RPBE on r²SCAN geometries run on cubic Ta [Im-3m, cubic], migration of the Cu interstitial (remark: the same calculation in r2SCAN missed its lab check) finished: maximum saddle-point energy along the path, referenced to the guest atom on a substitutional site = 2.90 eV